{"compound": "gas-phase reaction SeCl(hmds) → SeCl + hmds", "system": "hmds: bis(trimethylsilyl)amido", "method": "CCSD(T)//PBE0-D3(BJ)", "remark": "not checked against measurements", "bond dissociation energy at 298 K (as an enthalpy) [kJ mol⁻¹]": 284.2}
{"compound": "the gas-phase reaction Ca(Me-amd)2 → Ca(Me-amd) + Me-amd", "system": "Me-amd: N,N'-dimethylacetamidinato", "method": "ωB97M(2)//PBE0-D3(BJ)", "remark": "not checked against measurements", "bond dissociation energy at 298 K (as an enthalpy) [kJ mol⁻¹]": 417.1}
{"compound": "the gas-phase reaction AsMe2(NiPr2) → AsMe2 + NiPr2", "method": "CCSD(T)//PBE0-D3(BJ)", "remark": "not checked against measurements", "bond dissociation energy at 298 K (as an enthalpy) [kJ mol⁻¹]": 233.4}
{"compound": "gas-phase reaction Ba(dmap)2 → Ba(dmap) + dmap", "system": "dmap: 1-dimethylamino-2-propoxo", "method": "ωB97M(2)//PBE0-D3(BJ)", "remark": "not checked against measurements", "bond dissociation energy at 298 K (as an enthalpy) [kJ mol⁻¹]": 431.5}
{"compound": "the gas-phase reaction WCl5 → WCl4 + Cl", "method": "r2SCAN-D4//PBE0-D3(BJ)", "remark": "spin-orbit coupling is treated only roughly", "bond dissociation energy at 298 K (as an enthalpy) [kJ mol⁻¹]": 281.3}
{"compound": "gas-phase reaction NiCl2(py) → NiCl2 + pyridine", "system": "py: pyridine", "method": "PBE0-D3(BJ)", "remark": "this method missed its lab check", "bond dissociation energy at 298 K (as an enthalpy) [kJ mol⁻¹]": 135.3, "entropy of reaction at 298 K and 1 bar [J/(mol K)]": 144}
{"compound": "gas-phase reaction ZnCl(NEt2) → Zn(NEt2) + Cl", "method": "ωB97M-V//PBE0-D3(BJ)", "bond dissociation energy at 298 K (as an enthalpy) [kJ mol⁻¹]": 456.9, "reaction Gibbs free energy at 298 K and 1 bar [kJ mol⁻¹]": 416, "reaction Gibbs free energy at 500 K and 1 bar [kJ mol⁻¹]": 387, "reaction Gibbs free energy at 700 K and 1 bar [kJ mol⁻¹]": 358}
{"compound": "gas-phase reaction SiH3(NH2) → SiH3 + NH2", "method": "PBE0-D3(BJ)", "remark": "not checked against measurements", "bond dissociation energy at 298 K (as an enthalpy) [kJ mol⁻¹]": 411.3, "entropy of reaction at 298 K and 1 bar [J/(mol K)]": 147}
{"compound": "gas-phase reaction SiCl2(CO) → SiCl2 + CO", "method": "r2SCAN-D4//PBE0-D3(BJ)", "remark": "not checked against measurements", "bond dissociation energy at 298 K (as an enthalpy) [kJ mol⁻¹]": 25.0}
{"compound": "gas-phase reaction GaMe2(hfac) → GaMe2 + hfac", "system": "hfac: hexafluoroacetylacetonato", "method": "PBE0-D3(BJ)", "remark": "not checked against measurements", "bond dissociation energy at 298 K (as an enthalpy) [kJ mol⁻¹]": 466.7, "entropy of reaction at 298 K and 1 bar [J/(mol K)]": 213}
{"compound": "the gas-phase reaction AsMe2(SiMe3) → AsMe2 + SiMe3", "method": "PBE0-D3(BJ)", "bond dissociation energy at 298 K (as an enthalpy) [kJ mol⁻¹]": 268.8, "entropy of reaction at 298 K and 1 bar [J/(mol K)]": 176}
{"compound": "gas-phase reaction NbF4(NEt2) → NbF4 + NEt2", "method": "ωB97M-V//PBE0-D3(BJ)", "remark": "not checked against measurements", "bond dissociation energy at 298 K (as an enthalpy) [kJ mol⁻¹]": 291.8, "reaction Gibbs free energy at 298 K and 1 bar [kJ mol⁻¹]": 235, "reaction Gibbs free energy at 500 K and 1 bar [kJ mol⁻¹]": 194, "reaction Gibbs free energy at 700 K and 1 bar [kJ mol⁻¹]": 154}
{"compound": "gas-phase reaction GeMe3Br → GeMe2Br + Me", "method": "PBE0-D3(BJ)", "bond dissociation energy at 298 K (as an enthalpy) [kJ mol⁻¹]": 323.3, "entropy of reaction at 298 K and 1 bar [J/(mol K)]": 171}
{"compound": "gas-phase reaction SiPh(OMe)3 → SiPh(OMe)2 + OMe", "method": "PBE0-D3(BJ)", "remark": "not checked against measurements", "bond dissociation energy at 298 K (as an enthalpy) [kJ mol⁻¹]": 479.3, "entropy of reaction at 298 K and 1 bar [J/(mol K)]": 178}
{"compound": "gas-phase reaction Co(SiCl3)(CO)4 → Co(CO)4 + SiCl3", "method": "PBE0-D3(BJ)", "remark": "not checked against measurements", "bond dissociation energy at 298 K (as an enthalpy) [kJ mol⁻¹]": 237.7, "entropy of reaction at 298 K and 1 bar [J/(mol K)]": 209}
{"compound": "gas-phase reaction GeCl3(NEtMe) → GeCl2(NEtMe) + Cl", "method": "ωB97M(2)//PBE0-D3(BJ)", "bond dissociation energy at 298 K (as an enthalpy) [kJ mol⁻¹]": 374.6}